the reaction O2* → 2 O* on Rh(211) precovered with 1.7 (Cp) per nm², 1.78 nm² cell / optB88-vdW//rev-vdW-DF2 (remark: not checked against measurements; it may split as it lands; the search may have missed a lower arrangement of the layer) / reaction energy (each species adsorbed separately) -2.45 eV